DFT results

According to r2SCAN, Li3S2 (P21/c, monoclinic) (gap: HSE06, wavelength: 330, thickness: 500) has a calculated Kane energy parameter of the lowest vertical band-to-band transition of 0.04 eV.